First-principles data

Formula; System; Theory; Minimum Sc–Mo separation [Å]; Sc solute Bader net charge [e]; Additional expansion perpendicular to the boundary plane vs. the clean boundary [Å]
Sc solute at the Σ5 (310)[001] STGB in bcc Mo; occupying Mo lattice sites, 3.19 solutes per nm²; DFT (r2SCAN); 2.71; 1.38; 0.11